crystal, space group, method, result
orthorhombic Hf1 Mn1 Si1, "Pnma, #62", r²SCAN, worst-axis ρ0λ 101 ×10⁻¹⁶ Ω m²
tetragonal Hf1 Ni5 Sc4, "P4/mmm, #123", r²SCAN, worst-axis ρ0λ 10.8 ×10⁻¹⁶ Ω m²
LaScAg2, P4/mmm, r²SCAN, worst-axis ρ0λ 18.3 ×10⁻¹⁶ Ω m²
orthorhombic Ga1 In2 Rh3, "Cmmm, #65", r²SCAN, worst-axis ρ0λ 20.4 ×10⁻¹⁶ Ω m²
monoclinic Al1 Cr2 Te6 Tl2, "C2/m, #12", r2SCAN+rVV10, worst-axis ρ0λ 59.0 ×10⁻¹⁶ Ω m²; transport spin polarization 21 %
rhombohedral As1 Te3, "R-3m, #166", r2SCAN+rVV10, worst-axis ρ0λ 7.32 ×10⁻¹⁶ Ω m²
Mg2PdPt, I4/mmm, r²SCAN, worst-axis ρ0λ 14.5 ×10⁻¹⁶ Ω m²
rhombohedral In1 Rh4 Zn3, "R-3m, #166", r²SCAN, worst-axis ρ0λ 11.4 ×10⁻¹⁶ Ω m²
Hf10AgSb5, I422, r²SCAN, worst-axis ρ0λ 56.4 ×10⁻¹⁶ Ω m²
tetragonal Al4 Ge1 La2 Pt3, "P-4m2, #115", r²SCAN, worst-axis ρ0λ 52.8 ×10⁻¹⁶ Ω m²
HfZrTi2P2, I4mm, r²SCAN, worst-axis ρ0λ 52.4 ×10⁻¹⁶ Ω m²
tetragonal As2 Ni4 Tb1, "P42/mnm, #136", r²SCAN, worst-axis ρ0λ 22.1 ×10⁻¹⁶ Ω m²